an isolated pair of neutral F and Os atoms, lowest electronic state found, classical scattering by the repulsive part of the potential, by centre-of-mass energy by scalar-relativistic CCSD(T) (remark: not checked against measurements) -> MTCS at 100 eV 2.95 Å², MTCS at 300 eV 1.84 Å²
pair of neutral In atoms in vacuum, lowest electronic state found, classical scattering by the repulsive part of the potential, by centre-of-mass energy by scalar-relativistic LDA (remark: not checked against measurements) -> MTCS at 100 eV 5.39 Å², MTCS at 300 eV 3.54 Å², MTCS at 1000 eV 1.98 Å², MTCS at 3000 eV 1.08 Å²
pair of neutral Sn atoms in vacuum, lowest electronic state found, classical scattering by the repulsive part of the potential, by centre-of-mass energy by scalar-relativistic Hartree-Fock (remark: not checked against measurements) -> MTCS at 100 eV 5.52 Å², MTCS at 300 eV 3.62 Å², MTCS at 1000 eV 2.06 Å², MTCS at 3000 eV 1.11 Å²
an isolated pair of neutral Zr and Bi atoms, lowest electronic state found, classical scattering by the repulsive part of the potential, by centre-of-mass energy by scalar-relativistic MP2 (remark: not checked against measurements; less sure, as one determinant describes the pair poorly) -> MTCS at 100 eV 5.90 Å², MTCS at 300 eV 3.73 Å², MTCS at 1000 eV 2.10 Å², MTCS at 3000 eV 1.16 Å²
F–Hg pair (neutral atoms, isolated), lowest electronic state found, classical scattering by the repulsive part of the potential, by centre-of-mass energy by scalar-relativistic LDA (remark: not checked against measurements) -> MTCS at 100 eV 3.32 Å², MTCS at 300 eV 2.03 Å², MTCS at 1000 eV 1.06 Å², MTCS at 3000 eV 0.518 Å²
an isolated pair of neutral Zn and Os atoms, lowest electronic state found, classical scattering by the repulsive part of the potential, by centre-of-mass energy by scalar-relativistic r2SCAN (remark: not checked against measurements) -> MTCS at 100 eV 4.40 Å², MTCS at 300 eV 2.83 Å², MTCS at 1000 eV 1.63 Å², MTCS at 3000 eV 0.922 Å²
Cd–Au pair (neutral atoms, isolated), lowest electronic state found, classical scattering by the repulsive part of the potential, by centre-of-mass energy by scalar-relativistic PBE0 (remark: not checked against measurements) -> MTCS at 100 eV 5.73 Å², MTCS at 300 eV 3.74 Å², MTCS at 1000 eV 2.14 Å², MTCS at 3000 eV 1.21 Å²
Fe–Sb pair (neutral atoms, isolated), lowest electronic state found, classical scattering by the repulsive part of the potential, by centre-of-mass energy by scalar-relativistic PBE0 (remark: not checked against measurements) -> MTCS at 100 eV 4.47 Å², MTCS at 300 eV 2.79 Å², MTCS at 1000 eV 1.48 Å², MTCS at 3000 eV 0.785 Å²
Ar–Y pair (neutral atoms, isolated), lowest electronic state found, classical scattering by the repulsive part of the potential, by centre-of-mass energy by scalar-relativistic PBE0 (remark: not checked against measurements) -> MTCS at 100 eV 4.38 Å², MTCS at 300 eV 2.53 Å², MTCS at 1000 eV 1.22 Å², MTCS at 3000 eV 0.584 Å²
an isolated pair of neutral Ge and Hg atoms, lowest electronic state found, classical scattering by the repulsive part of the potential, by centre-of-mass energy by scalar-relativistic ωB97M-V (remark: not checked against measurements) -> MTCS at 100 eV 4.85 Å², MTCS at 300 eV 3.17 Å², MTCS at 1000 eV 1.79 Å², MTCS at 3000 eV 0.988 Å²
Se–Pt pair (neutral atoms, isolated), lowest electronic state found, classical scattering by the repulsive part of the potential, by centre-of-mass energy by scalar-relativistic ωB97M-V (remark: not checked against measurements) -> MTCS at 100 eV 4.76 Å², MTCS at 300 eV 3.17 Å², MTCS at 1000 eV 1.80 Å², MTCS at 3000 eV 1.00 Å²
O–Co pair (neutral atoms, isolated), lowest electronic state found, classical scattering by the repulsive part of the potential, by centre-of-mass energy by scalar-relativistic r2SCAN (remark: not checked against measurements) -> MTCS at 100 eV 1.97 Å², MTCS at 300 eV 1.16 Å², MTCS at 1000 eV 0.588 Å², MTCS at 3000 eV 0.258 Å²
an isolated pair of neutral Ti and Os atoms, lowest electronic state found, classical scattering by the repulsive part of the potential, by centre-of-mass energy by scalar-relativistic CCSD(T) (remark: not checked against measurements) -> MTCS at 100 eV 3.89 Å², MTCS at 300 eV 2.60 Å², MTCS at 1000 eV 1.51 Å², MTCS at 3000 eV 0.815 Å²
P–Cs pair (neutral atoms, isolated), lowest electronic state found, classical scattering by the repulsive part of the potential, by centre-of-mass energy by scalar-relativistic r2SCAN (remark: not checked against measurements) -> MTCS at 100 eV 4.73 Å², MTCS at 300 eV 2.75 Å², MTCS at 1000 eV 1.34 Å², MTCS at 3000 eV 0.634 Å²
Ar–Ag pair (neutral atoms, isolated), lowest electronic state found, classical scattering by the repulsive part of the potential, by centre-of-mass energy by scalar-relativistic r2SCAN (remark: not checked against measurements) -> MTCS at 100 eV 4.03 Å², MTCS at 300 eV 2.45 Å², MTCS at 1000 eV 1.32 Å², MTCS at 3000 eV 0.647 Å²
Ni–Te pair (neutral atoms, isolated), lowest electronic state found, classical scattering by the repulsive part of the potential, by centre-of-mass energy by scalar-relativistic Hartree-Fock (remark: not checked against measurements) -> MTCS at 100 eV 4.43 Å², MTCS at 300 eV 2.82 Å², MTCS at 1000 eV 1.53 Å², MTCS at 3000 eV 0.812 Å²
Mg–Hg pair (neutral atoms, isolated), lowest electronic state found, classical scattering by the repulsive part of the potential, by centre-of-mass energy by scalar-relativistic MP2 (remark: not checked against measurements) -> MTCS at 100 eV 4.09 Å², MTCS at 300 eV 2.46 Å²
Ru–Sn pair (neutral atoms, isolated), lowest electronic state found, classical scattering by the repulsive part of the potential, by centre-of-mass energy by scalar-relativistic r2SCAN (remark: not checked against measurements) -> MTCS at 100 eV 5.27 Å², MTCS at 300 eV 3.39 Å², MTCS at 1000 eV 1.89 Å², MTCS at 3000 eV 1.04 Å²
Br–Sr pair (neutral atoms, isolated), lowest electronic state found, classical scattering by the repulsive part of the potential, by centre-of-mass energy by scalar-relativistic PBE0 (remark: not checked against measurements) -> MTCS at 100 eV 4.99 Å², MTCS at 300 eV 2.94 Å², MTCS at 1000 eV 1.51 Å², MTCS at 3000 eV 0.798 Å²
S–La pair (neutral atoms, isolated), lowest electronic state found, classical scattering by the repulsive part of the potential, by centre-of-mass energy by scalar-relativistic ωB97M-V (remark: not checked against measurements) -> MTCS at 100 eV 4.64 Å², MTCS at 300 eV 2.77 Å², MTCS at 1000 eV 1.36 Å², MTCS at 3000 eV 0.657 Å²
pair of neutral H atoms in vacuum, lowest electronic state found, classical scattering by the repulsive part of the potential, by centre-of-mass energy by scalar-relativistic Hartree-Fock (remark: not checked against measurements) -> MTCS at 100 eV 0.0548 Å²
an isolated pair of neutral Ar and Hf atoms, lowest electronic state found, classical scattering by the repulsive part of the potential, by centre-of-mass energy by scalar-relativistic MP2 (remark: not checked against measurements) -> MTCS at 100 eV 4.29 Å², MTCS at 300 eV 2.58 Å², MTCS at 1000 eV 1.37 Å²
Sc–Nb pair (neutral atoms, isolated), lowest electronic state found, classical scattering by the repulsive part of the potential, by centre-of-mass energy by scalar-relativistic LDA (remark: not checked against measurements) -> MTCS at 100 eV 3.83 Å², MTCS at 300 eV 2.41 Å², MTCS at 1000 eV 1.30 Å², MTCS at 3000 eV 0.640 Å²
Ar–Sn pair (neutral atoms, isolated), lowest electronic state found, classical scattering by the repulsive part of the potential, by centre-of-mass energy by scalar-relativistic LDA (remark: not checked against measurements) -> MTCS at 100 eV 4.52 Å², MTCS at 300 eV 2.65 Å², MTCS at 1000 eV 1.37 Å², MTCS at 3000 eV 0.671 Å²
an isolated pair of neutral Li and Re atoms, lowest electronic state found, classical scattering by the repulsive part of the potential, by centre-of-mass energy by scalar-relativistic MP2 (remark: not checked against measurements) -> MTCS at 100 eV 2.07 Å², MTCS at 300 eV 1.13 Å², MTCS at 1000 eV 0.518 Å², MTCS at 3000 eV 0.220 Å²
Sb–Lu pair (neutral atoms, isolated), lowest electronic state found, classical scattering by the repulsive part of the potential, by centre-of-mass energy by scalar-relativistic LDA (remark: not checked against measurements) -> MTCS at 100 eV 5.51 Å², MTCS at 300 eV 3.54 Å², MTCS at 1000 eV 2.02 Å², MTCS at 3000 eV 1.14 Å²
He–Hf pair (neutral atoms, isolated), lowest electronic state found, classical scattering by the repulsive part of the potential, by centre-of-mass energy by scalar-relativistic LDA (remark: not checked against measurements) -> MTCS at 100 eV 1.71 Å², MTCS at 300 eV 0.885 Å², MTCS at 1000 eV 0.381 Å², MTCS at 3000 eV 0.154 Å²
an isolated pair of neutral Ar and Zn atoms, lowest electronic state found, classical scattering by the repulsive part of the potential, by centre-of-mass energy by scalar-relativistic PBE0 (remark: not checked against measurements) -> MTCS at 100 eV 3.37 Å², MTCS at 300 eV 1.93 Å², MTCS at 1000 eV 1.01 Å², MTCS at 3000 eV 0.488 Å²
Ca–Xe pair (neutral atoms, isolated), lowest electronic state found, classical scattering by the repulsive part of the potential, by centre-of-mass energy by scalar-relativistic ωB97M-V (remark: not checked against measurements) -> MTCS at 100 eV 5.34 Å², MTCS at 300 eV 3.06 Å², MTCS at 1000 eV 1.49 Å², MTCS at 3000 eV 0.734 Å²
an isolated pair of neutral He and Mg atoms, lowest electronic state found, classical scattering by the repulsive part of the potential, by centre-of-mass energy by scalar-relativistic Hartree-Fock (remark: not checked against measurements) -> MTCS at 100 eV 1.09 Å², MTCS at 300 eV 0.409 Å², MTCS at 1000 eV 0.122 Å², MTCS at 3000 eV 0.0347 Å²
Mg–Rb pair (neutral atoms, isolated), lowest electronic state found, classical scattering by the repulsive part of the potential, by centre-of-mass energy by scalar-relativistic LDA (remark: not checked against measurements) -> MTCS at 100 eV 3.69 Å², MTCS at 300 eV 1.98 Å², MTCS at 1000 eV 0.968 Å², MTCS at 3000 eV 0.440 Å²
an isolated pair of neutral S and Mn atoms, lowest electronic state found, classical scattering by the repulsive part of the potential, by centre-of-mass energy by scalar-relativistic ωB97M-V (remark: not checked against measurements) -> MTCS at 100 eV 3.01 Å², MTCS at 300 eV 1.81 Å², MTCS at 1000 eV 0.899 Å², MTCS at 3000 eV 0.413 Å²